DFT results

Crystal & Space group & Case & Method & Remark & Density of states within about 0.4 eV of the Fermi level [states/eV per atom] \\
\hline
Sr4Pd4Au4As4Bi3Sb & I4mm & - & r2SCAN+SOC & - & 0.412 \\
NaCl-type InTe & - & - & DFT (r2SCAN) & doubtful: the k-mesh, or the interpolation on it, may be too coarse & 0.449 \\
Ni1 Rh1 & #141 & neutral vacant Rh site, periodic cell with 36 atoms & hybrid DFT (HSE06) & - & 0.887 \\
Hf3Rh2In3 & P31m & - & DFT (LDA) & - & 0.475 \\
Pt5 S2 Se3 Te5 & #156 & - & rVV10 & - & 0.347 \\
As8 Pd3 Rh1 & #148 & Pt-for-Pd substitution, site fraction 1/6 & hybrid DFT (HSE06) & - & 0.252 \\
CaIrNiP2 & I-4m2 & - & DFT (LDA) & - & 0.612 \\
Au1 Pd2 & #139 & neutral Au on the Pd site, periodic cell with 27 atoms & DFT-PBEsol & - & 1.157 \\